Computed values

Within r²SCAN+rVV10, H2O adsorbed on a full inhibitor layer of ethanol (bound by EtOH → C2H5O* + ½ H2; 5.7 per nm²) on pristine Ru(0001) (supercell area of 1.57 nm²) (remark: includes a rearrangement of the surface) is found to have a shortest distance from the molecule's O to the surface's Ru of 2.14 Å, a shortest distance from the molecule's H to the surface's O of 1.30 Å, an elongation of the molecule's most stretched O-H bond on adsorption of 16 % and a net Bader charge of the adsorbed molecule of 0.04 e.